compound  system  method  remark  ML thickness (top atom of uncoated substrate to top atom of film, leaving out H) [angstrom]
TiO$_2$(101) (anatase, clean surface)  ordered monolayer of the amine C10H6F17N (R-NH2 → RNH2*, R = 1H,1H,2H,2H-perfluorodecyl), surface density 3.45 molecules per nm², 2 in each cell  rev-vdW-DF2  this kind of calculation missed its lab check  13.2
uncoated Cu$_2$O(111) substrate  ordered monolayer of the thiol C2H6S (R-SH → RS* + H*, R = ethyl, H* on a surface anion), surface density 3.23 molecules per nm², 1 in each cell  rev-vdW-DF2  this kind of calculation missed its lab check; a non-stoichiometric surface may be more stable; includes a rearrangement of the surface  2.8
bare Cu(111) substrate  ordered monolayer of the thiol C4H10S (R-SH → RS* + ½ H2, R = butyl), surface density 5.21 molecules per nm², 2 in each cell  rev-vdW-DF2  this kind of calculation missed its lab check; without the metal adatoms that real thiolates bind  6.2
adsorbate-free monoclinic HfO$_2$(001) surface  ordered monolayer of the thiol C2H6S (R-SH → RS* + H*, R = ethyl, H* on a surface anion), surface density 3.79 molecules per nm², 1 in each cell  rev-vdW-DF2  this kind of calculation missed its lab check  3.2